Simulation summary

AlScO3 in Pm-3m, No. 221 by DFT (LDA) (remark: doubtful: it includes the strain energy of another functional's geometry) → formation energy -3.26 eV/atom
Ag2PbS3 in Cmc21 by DFT (r2SCAN) → formation energy -0.16 eV/atom